Calculated properties

1. tetragonal Ti2NbSi2 (P4/mbm), uniaxial strain ε = +3% along [110]: r2SCAN meta-GGA a-axis lattice constant 6.783 Å, unit-cell parameter c 3.381 Å, density ρ 5.230 g/cm^3, avg. NN distance r_NN 2.520 Å, smallest first-neighbour distance of niobium 2.653 Å, distance from Nb to its farthest first-shell neighbor 2.705 Å
2. wolframite-type scandium niobate (P2/c), +2% (001) biaxial strain: CHGNet 0.3.0 (machine-learned potential) V/N 12.3 A^3/atom
3. hexagonal Ba2Al3Si (P-6m2): r2SCAN+SOC V/N 29.7 A^3/atom
4. trigonal BaRhSiO6 (P312): DFT (PBEsol) net magnetic moment μ 0.13 μB per atom
5. orthorhombic MoRu7 (Fmm2): PET-MAD-S 1.6 (machine-learned potential) V/N 13.8 A^3/atom
6. tetragonal Sc3Zn2Cd (P4/mmm): HSE06 hybrid DFT density of states within about 0.2 eV of the Fermi energy 0.621 states/eV per atom
7. orthorhombic LaGaTe2 (Pmc2_1): HISS speed of sound (shear waves, polycrystal) 2.305 km s⁻¹, θ_D from the mean sound velocity 246.4 K
8. MgLaPd2Al (I-4m2): DFT (PBEsol) V/N 20.1 A^3/atom
9. hexagonal CeSH (P6_3/mmc), constrained to the CeSeH lattice: PBEsol+SOC density of states within about 0.2 eV of the Fermi energy 2.277 states/eV per atom, largest on-site spin moment 0.862 μB, largest magnitude of the atomic orbital moment μ_L 0.868 μB
10. tetragonal MgZn4STe4 (I-4): HLE16 hole effective mass (harmonic mean over directions) 0.472 m₀
11. TiAuZnAl (Pmmm): HSE06 hybrid DFT computed energy gap 0.00 eV
12. tetragonal ZnInGaTe4 (I-4): HSE06 hybrid DFT computed energy gap 1.80 eV
13. rhombohedral BaMgBiBr (R-3m): optB88-vdW computed direct band gap 1.072 eV
14. monoclinic Ag2Al2SSe3 (C2), uniaxial strain ε = +2.4% along [100]: r2SCAN meta-GGA static relative permittivity 8.4
15. tetragonal TiNbGa2 (P4/mmm): PET-OMAD-S (machine-learned potential) C44 104.0 GPa, Hill-averaged Poisson ratio 0.303
16. orthorhombic chromium tetraboride (Immm), uniaxial strain ε = +0.8% along [100]: AM05 density of states within about 0.2 eV of the Fermi energy 0.114 states/eV per atom